According to r²SCAN, Ru2Ir3Co2 (C2/m) has a closest atom–atom distance of 2.506 Å.

At the HSE06 level, Tl$_{4}$ZrTe$_{4}$ (thallium zirconium telluride) (No. 12) shows a closest atom–atom distance of 2.907 Å.

At the HSE06 level, InGa$_{4}$AlSb$_{6}$ (indium gallium aluminum antimonide) (No. 8) shows a closest atom–atom distance of 2.641 Å.

According to r²SCAN, ordered PbSnSe$_{0.5}$Te$_{1.5}$ (No. 12) has a closest atom–atom distance of 3.077 Å.